Computed values

Cr₂PI (Pmn2₁), uniaxial strain ε = +2% along [001] by DFT (PBE) → distance from Cr to its farthest first-shell neighbor 2.472 Å, ⟨ε⊥⟩ -0.599 %
CrTi₂TaC₄ (Cmmm), uniaxial strain ε = +2% along [001] by DFT (PBE) → distance from Cr to its farthest first-shell neighbor 2.144 Å, ⟨ε⊥⟩ -0.403 %
MoCrO6 (Amm2), -0.75% biaxial strain in the (001) plane by r2SCAN meta-GGA → distance from Cr to its farthest first-shell neighbor 1.766 Å, strain perpendicular to the (001) plane 1.048 %
Ti₂CrN₃ (Immm), +1.6% (001) biaxial strain by DFT (PBEsol) → distance from Cr to its farthest first-shell neighbor 2.122 Å, strain perpendicular to the (001) plane -1.139 %
MnP-type CrP, -4.5% (100) biaxial strain by DFT (PBE) → distance from Cr to its farthest first-shell neighbor 2.342 Å, strain perpendicular to the (100) plane 3.733 %
CrFe2 (Fmmm), +1% biaxial strain in the (001) plane by DFT (PBEsol) → distance from Cr to its farthest first-shell neighbor 2.429 Å, strain perpendicular to the (001) plane -0.786 %
CrNbS4 (Cmmm), -1% uniaxial strain along [001] by DFT (PBEsol) → distance from Cr to its farthest first-shell neighbor 2.348 Å, ⟨ε⊥⟩ 0.239 %
PdCrO2 (C2/m), -1.5% uniaxial strain along [010] by DFT-LDA → distance from Cr to its farthest first-shell neighbor 1.932 Å, ⟨ε⊥⟩ 0.373 %
KFeCr₂O₈ (C2/m), -2% (001) biaxial strain by DFT (PBE) → distance from Cr to its farthest first-shell neighbor 1.678 Å, strain perpendicular to the (001) plane 1.741 %
YCr5Fe7 (Imm2), +1% biaxial strain in the (001) plane by DFT (PBEsol) → distance from Cr to its farthest first-shell neighbor 2.631 Å, strain perpendicular to the (001) plane -0.697 %
ordered Na₀.₅Li₀.₅CrF₄ (Immm), +2.4% (100) biaxial strain by DFT (PBEsol) → distance from Cr to its farthest first-shell neighbor 1.954 Å, strain perpendicular to the (100) plane -0.759 %
Cr₂AlB₂ MAB phase, -0.5% (100) biaxial strain by DFT (PBEsol) → distance from Cr to its farthest first-shell neighbor 2.158 Å, strain perpendicular to the (100) plane 0.230 %
TaWCr₂P₄ (Amm2), under 9 GPa by r2SCAN meta-GGA → distance from Cr to its farthest first-shell neighbor 2.351 Å, dilatation ΔV/V -3.883 %
Zr2Ti2CrN5 (Immm), +4.5% uniaxial strain along [100] by DFT (PBEsol) → distance from Cr to its farthest first-shell neighbor 2.181 Å, ⟨ε⊥⟩ -1.071 %